First-principles data

When monoclinic Mg3Au4Al2 [C2/m] is calculated with r2SCAN meta-GGA, the interband ε2 (0.5 eV) is 53, the interband ε2 (0.75 eV) is 43, the interband ε2 (1 eV) is 52, the interband ε2 (1.25 eV) is 30, the interband ε2 (1.5 eV) is 20 and the interband ε2 (2 eV) is 20.

We ran r2SCAN meta-GGA on monoclinic La2RhCu2 [C2/m] and found that its interband ε2 (3 eV) is 14 and its interband ε2 (5 eV) is 5.9.

We ran r2SCAN meta-GGA on tetragonal SrCu2BSe4 [I-42m] and found that its interband ε2 (3 eV) is 3.1 and its interband ε2 (5 eV) is 5.9.

When tetragonal Pt9Cu2In [P4/mmm] is calculated with r2SCAN meta-GGA, the interband ε2 (0.5 eV) is 122, the interband ε2 (0.75 eV) is 73, the interband ε2 (1 eV) is 56, the interband ε2 (1.25 eV) is 37, the interband ε2 (1.5 eV) is 30 and the interband ε2 (2 eV) is 20.